Computed values

* AlMnRu2 (space group R-3m, No. 166): PET-OMat-S (machine-learned potential) mean atomic volume 13.2 A^3/atom